r2SCAN+rVV10//rev-vdW-DF2 run on Ru(PhEt)(chd) adsorbed on Ru(10-15) precovered with 5.9 O per nm², 1.69 nm² cell, PhEt: ethylbenzene, chd: 1,3-cyclohexadiene (remark: the same calculation in rev-vdW-DF2 missed its lab check on clean surfaces; a bond is so stretched that an adsorbate may be little more than its pieces; the layer rearranges into a higher form than its reference, and a lower one may exist; an adsorbate's ring lies on the surface, and has nearly left its metal; an adsorbed state may be short-lived; the search may have missed a lower arrangement of the layer) finished: adsorption energy relative to that on the clean surface (positive = destabilized) = 2.42 eV
rev-vdW-DF2 run on H2 on acac-precovered Mo(110) (1.7 acac/nm²), 1.75 nm² cell, acac: acetylacetonate (remark: this method missed its lab check on clean surfaces; it may split as it lands; the search may have missed a lower arrangement of the layer; the clean surface's cell may differ in width) finished: adsorption energy relative to that on the clean surface (positive = destabilized) = -0.02 eV